Crystal; Case; Method; Remark; Segregation energy at the most stable site, relative to the most stable site in bulk Mo (negative = bound) [eV]
N-decorated Σ9 (114)[1-10] symmetric tilt grain boundary in bcc Mo; 1.19 solute atoms per nm²; DFT-PBEsol; the same calculation in r2SCAN missed its lab check; -2.26